Simulation summary

| crystal | space group | system | theory | remark | result |
|---|---|---|---|---|---|
| rhombohedral Y₃SnC (yttrium tin carbide) | R3̄m | O_C, 1 in every 7 substituted | r2SCAN meta-GGA | - | substitution energy -4.05 eV |
| monoclinic NbMo₂Al₁₂ intermetallic | Cm | - | SevenNet-l3i5 (machine-learned potential) | - | formation energy -0.29 eV/atom |
| orthorhombic LaBiAl₂O₆ (lanthanum bismuth aluminum oxide) | Imm2 | P_O (site 2 of 3), 16.7% P doping | r2SCAN+D3(BJ) | doubtful | net spin moment of the cell 0.036 μB; largest spin moment on one atom 0.019 μB |
| tetragonal ordered Hf₀.₅Ti₀.₅MnCu₄Ga₂ | I4/mmm | - | PET-OMat-S (machine-learned potential) | - | volume 13.8 Å³/atom |
| Cu2CdSnTe4 | I-42m | Sr substituting for Cd, 1 in 4 | HISS | - | calculated widest gap near the Fermi level 1.180 eV; calculated gap between filled and empty levels 1.180 eV |
| tetragonal LaIrAl₆ intermetallic | P4/mmm | neutral Alᵢ, 32-atom cell, chemical potentials of the pure elements | HSE06 hybrid DFT | doubtful: it includes the strain energy of another functional's geometry | formation energy 0.57 eV |
| Zr2AgIn | P4/mmm | neutral Zr vacancy, 32-atom cell | r2SCAN meta-GGA | - | density of states within about 0.4 eV of the Fermi level 0.783 states/eV per atom |
| orthorhombic YRhGe (yttrium rhodium germanide) | Pnma | neutral V_Ge, 24-atom cell, chemical potentials of the pure elements | r2SCAN+D3(BJ) | - | formation energy 3.05 eV |
| LaRhNiSnSb | P4/nmm | (100) surface, 6.6 Å film | GGA-PBEsol | - | work function 3.98 eV |
| tetragonal CeRh₂Ge₂ (cerium rhodium germanide) | I4/mmm | (100) facet, 4.1-Å-thick slab | HISS | doubtful: it includes the strain energy of another functional's geometry | surface energy 1.74 J/m2 |
| ScInS₃ (scandium indium sulfide) | - | two-dimensional (2D) nanosheet | r2SCAN meta-GGA | - | ionization energy 6.77 eV |
| rhombohedral ordered Hf₀.₅Zr₁.₅IrGa₃ | R3m | - | GGA-PBEsol | - | density of states within about 0.4 eV of the Fermi level 0.657 states/eV per atom; energy of mixing from Hf2IrGa3 and Zr2IrGa3 in the R-3m structure 0.311 meV/atom |